Computed values

Calculations on a surface O atom (bonded to 2 Hf, and to Si of the adsorbate; 0.3 Å above the adsorbate-free surface's top heavy atom) beside reacted Si2Cl6 (split into Cl4Si2 (on O) and 2 × Cl (on Hf)) on bare m-HfO₂(001) surface (coverage 0.95 per nm²) with r2SCAN+rVV10 (remark: the surface is metastable, as it has a lower form; other products may be lower) yield a minimum bond distance r_min(O–Hf) of 2.18 Å, an O-Hf bond length (max) of 2.19 Å and a bond length between surface O and adsorbate Si of 1.65 Å.